Computed values

[B3LYP+D3(BJ)] In2Tl2CdAs4Se (R3m) (remark: doubtful: it includes the strain energy of another functional's geometry): CdIn4As4Se–CdTl4As4Se mixing energy (R3m endmembers as reference) = 7.173 meV/atom